First-principles data

1. SrAu$_{3}$Al$_{2}$ (No. 62), r2SCAN-relaxed structure, b < c < a: r²SCAN + spin-orbit coupling + Boltzmann transport with a constant mean free path (remark: not checked against measurements) Δρ$_{⊥}$/ρ$_{0}$ (orbital, averaged over three axes, Bλ = 100 T·nm) 5.5 %, Δρ$_{⊥}$/ρ$_{0}$ (orbital, averaged over three axes, Bλ = 1000 T·nm) 120 %, orbital magnetoresistance with field parallel to current (average of three axes, B times mean free path = 100 T nm) 2.0 %, orbital magnetoresistance with field parallel to current (average of three axes, B times mean free path = 1000 T nm) 31 %
2. gallium(III) arsenide (GaAs) (No. 216), ordered alloy with zinc at a site fraction x = 1/8 on the gallium sublattice, F$\bar{4}$3m Ga$_{7}$ZnAs$_{8}$ cell, zero net charge, [111] tensile loading, transverse and shear stresses relaxed: HSE06 on r²SCAN geometries (remark: on a coarse k-mesh that may miss the band edges) HOMO–LUMO gap at the maximum r2SCAN stress (zero if the dopant introduces carriers) 0.00 eV